DFT results

Crystal & Symmetry & Case & Theory & Result \\
\hline
S5 Se1 Sn3 & P3m1, No. 156 & +1.5% biaxial strain parallel to (0001) & PET-MAD-S 1.6+D3(BJ) (machine-learned potential) & ΔE vs. the undeformed cell 5.108 meV per atom; average in-plane normal stress (+ tensile, − compressive) 2.275 GPa \\
chalcopyrite CdSiP$_{2}$ & - & +0.5% [100] uniaxial strain & DFT-PBEsol & ΔE vs. the undeformed cell 0.127 meV per atom; applied uniaxial stress (σ > 0 for tension) 0.392 GPa \\
ordered Cu$_{2}$Sn$_{0.5}$Ge$_{0.5}$S$_{3}$ & Cm, No. 8 & +3% biaxial strain parallel to (100) & N12 & ΔE vs. the undeformed cell 13.82 meV per atom; average in-plane normal stress (+ tensile, − compressive) 4.046 GPa \\
ordered PbS$_{0.25}$Se$_{0.5}$Te$_{0.25}$ & P4/mmm, No. 123 & -0.5% biaxial strain parallel to (001) & DFT-PBEsol & ΔE vs. the undeformed cell 0.608 meV per atom; average in-plane normal stress (+ tensile, − compressive) -0.716 GPa \\